DFT results

LDA run on cubic boron monoarsenide, under biaxial strain of +1.5% in the (001) plane finished: hole conductivity effective mass (directional harmonic mean) = 0.230 m_0, ΔE vs. the undeformed cell = 5.845 meV per atom, average in-plane stress (σ_xx + σ_yy)/2 (tensile > 0) = 4.607 GPa
BLYP run on CdCN2 (R-3m) (remark: doubtful) finished: hole conductivity effective mass (directional harmonic mean) = 0.775 m_0
LDA run on lanthanum oxyselenide (P3̄m1) finished: hole conductivity effective mass (directional harmonic mean) = 0.859 m_0
GLLB-SC run on wurtzite aluminium nitride, under biaxial strain of +1% in the (101̄0) plane finished: hole conductivity effective mass (directional harmonic mean) = 0.734 m_0
LDA run on calcite CaCO3 (R-3c) finished: hole conductivity effective mass (directional harmonic mean) = 2.492 m_0
PBE run on zinc-blende cadmium(II) sulfide, at 6 GPa finished: hole conductivity effective mass (directional harmonic mean) = 0.298 m_0 [lab value: CdS (phase not stated) at ambient pressure: hole mass 0.8 m_e (weighted average)]
LDA run on In₃BP₄ (P4̄3m) (remark: doubtful) finished: hole conductivity effective mass (directional harmonic mean) = 0.468 m_0
PBEsol run on Li₄H₃Cl (Pm3̄m) (remark: doubtful) finished: hole conductivity effective mass (directional harmonic mean) = 1.364 m_0
rev-vdW-DF2 run on TiSiC₂ (R3m) finished: hole conductivity effective mass (directional harmonic mean) = 1.410 m_0
PBEsol run on Li₈Se₃O (Pm3̄m) (remark: doubtful) finished: hole conductivity effective mass (directional harmonic mean) = 0.848 m_0, Poisson's ratio (Voigt–Reuss–Hill average) = 0.405
LDA run on zirconium oxide (P4₂/nmc), +1% [110] uniaxial strain (remark: doubtful) finished: hole conductivity effective mass (directional harmonic mean) = 1.520 m_0
WC run on half-Heusler TiNiSi finished: hole conductivity effective mass (directional harmonic mean) = 1.143 m_0
TPSS run on 2H-germanium carbide, at 3 GPa finished: hole conductivity effective mass (directional harmonic mean) = 0.464 m_0
PBE run on hafnon (hafnium orthosilicate) finished: hole conductivity effective mass (directional harmonic mean) = 2.332 m_0
PBE+D4 run on Ga₂AlPAs₂ (I4̄m2) finished: hole conductivity effective mass (directional harmonic mean) = 0.173 m_0
GLLB-SC run on TiSi₂C₃ (I4̄m2), under biaxial strain of +3% in the (001) plane finished: hole conductivity effective mass (directional harmonic mean) = 0.820 m_0